scandium platinum gallium silicide (ScPtGaSi) in Cmc2_1 | r²SCAN | permittivity at 633 nm (ε1) 5.3 | permittivity at 633 nm (ε2) 24
Ru-In-Sn compound Ru2InSn in Fm-3m | r²SCAN | permittivity at 633 nm (ε1) 8.4 | permittivity at 633 nm (ε2) 19
Y8AsP3Se4 in R-3m | r²SCAN | permittivity at 633 nm (ε1) 2.1 | permittivity at 633 nm (ε2) 1.6
Ti-Fe-Co compound Ti4Fe3Co in Pmmm | r²SCAN | permittivity at 633 nm (ε1) 8.7 | permittivity at 633 nm (ε2) 28
YHfCu in I4/mmm | r²SCAN | permittivity at 633 nm (ε1) 1.8 | permittivity at 633 nm (ε2) 17
hafnium iron germanide (HfFeGe) in I4/mmm | r²SCAN | permittivity at 633 nm (ε1) 1.7 | permittivity at 633 nm (ε2) 17
La-Sc-Ag compound LaSc2Ag in P4mm | r²SCAN | permittivity at 633 nm (ε1) -6.2 | permittivity at 633 nm (ε2) 17
Ni-Ga compound NiGa3 in Cmcm | r²SCAN | permittivity at 633 nm (ε1) -6.8 | permittivity at 633 nm (ε2) 37
ScZn11 in I41/amd | r²SCAN | permittivity at 633 nm (ε1) 1.1 | permittivity at 633 nm (ε2) 47
Ca-Sc-Ga compound CaScGa in P4/nmm | r²SCAN | permittivity at 633 nm (ε1) 3.0 | permittivity at 633 nm (ε2) 15
yttrium magnesium scandium selenide (Y3MgSc3Se8) in R-3m | r²SCAN | permittivity at 633 nm (ε1) 0.61 | permittivity at 633 nm (ε2) 1.8
Sc-Ti compound ScTi3 in Pmmn | r²SCAN | permittivity at 633 nm (ε1) -0.95 | permittivity at 633 nm (ε2) 26